At the r2SCAN meta-GGA level, titanium at the Σ5 (310)[001] symmetric tilt grain boundary in bcc tungsten (most compressed W substitutional site, solute coverage 1/0.79 nm⁻²) (remark: this method missed its lab check) shows a segregation energy from a substitutional site in bulk W (negative if bound) of 0.15 eV.